Simulation summary

| Crystal | Symmetry | Case | Functional | Remark | Result |
|---|---|---|---|---|---|
| PtAl2 (platinum dialuminide) | #225 | titanium diffusion by exchange with a vacancy, at an Al lattice site with a paired Al vacancy, rich limits bounded by the pure elements or by spontaneously forming vacancies, no competing compounds included | DFT (r2SCAN) | this method missed its lab check; diffusion in real samples may be far faster | activation energy of diffusion with equilibrium vacancies (Pt-rich) 2.07 eV; activation energy of diffusion with equilibrium vacancies (Al-rich) 3.52 eV |
| MoN (molybdenum mononitride) | #62 | lithium diffusion by exchange with a vacancy, Mo-site substitution plus Mo vacancy, b < c < a cell convention, element-rich limits at the elemental phases or spontaneous vacancy onset, ignoring other compounds | DFT (r2SCAN) | this method missed its lab check; the perfect host can distort, which makes this less sure; a structure wasn't relaxed in its final electronic state; diffusion in real samples may be far faster | activation energy of diffusion with equilibrium vacancies (Mo-rich) 3.41 eV; activation energy of diffusion with equilibrium vacancies (N-rich) 2.38 eV |
| Zr (zirconium) | #194 | chromium diffusion by exchange with a vacancy, replacing zirconium, with a zirconium-site vacancy as its partner | DFT (r2SCAN) | this method missed its lab check on differences between solutes | activation energy of diffusion with equilibrium vacancies 3.06 eV; activation energy of diffusion at a fixed vacancy concentration 0.77 eV |
| ScAl | #221 | potassium diffusion by exchange with a vacancy, at a Sc lattice site with a paired Sc vacancy, rich limits bounded by the pure elements or by spontaneously forming vacancies, no competing compounds included | PBEsol on r2SCAN geometries | the same calculation in r2SCAN missed its lab check; the whole cell distorts, so it may depend on the cell's size; may not be converged with the cell's size; an upper bound; diffusion in real samples may be far faster | activation energy of diffusion with equilibrium vacancies (Sc-rich) 3.04 eV; activation energy of diffusion with equilibrium vacancies (Al-rich) 2.11 eV |
| TiN | Fm-3m | Sn migration by the vacancy mechanism, on N's site, paired with a vacancy of N, rich limits set by the pure elements or spontaneous vacancies, ignoring other compounds | DFT (r2SCAN) | this method missed its lab check; diffusion in real samples may be far faster | activation energy of diffusion with equilibrium vacancies (Ti-rich) 2.84 eV; activation energy of diffusion with equilibrium vacancies (N-rich) 5.06 eV |
| Al3Sc | Pm-3m | Ca migration by the vacancy mechanism, on Al's site, paired with a vacancy of Al, rich limits set by the pure elements or spontaneous vacancies, ignoring other compounds | PBEsol on r2SCAN geometries | the same calculation in r2SCAN missed its lab check; diffusion in real samples may be far faster | activation energy of diffusion with equilibrium vacancies (Al-rich) 2.46 eV; activation energy of diffusion with equilibrium vacancies (Sc-rich) 1.83 eV |
| Ag (silver) | #225 | cadmium diffusion by exchange with a vacancy, replacing silver, with a silver-site vacancy as its partner | RPBE on r2SCAN geometries | the same calculation in r2SCAN missed its lab check on differences between solutes | activation energy of diffusion with equilibrium vacancies 1.11 eV; activation energy of diffusion at a fixed vacancy concentration 0.47 eV |
| RhSi (rhodium silicide) | #62 | niobium diffusion by exchange with a vacancy, Rh-substitutional, in a pair with V_Rh, axes chosen so that c > a > b, rich limits at Δμi = 0 or zero vacancy formation energy, whichever is reached first, without other compounds | DFT (r2SCAN) | this method missed its lab check; may not be converged with the cell's size; an upper bound; diffusion in real samples may be far faster | activation energy of diffusion with equilibrium vacancies (Rh-rich) 5.47 eV; activation energy of diffusion with equilibrium vacancies (Si-rich) 3.78 eV |